{"formula": "Chevrel-phase SnMo6S8", "xc": "GGA-PBEsol", "defect-free London length λL [nm]": 147, "ξ_clean [nm]": 14, "spread of SC gap Δ(k) over the FS [%]": 14}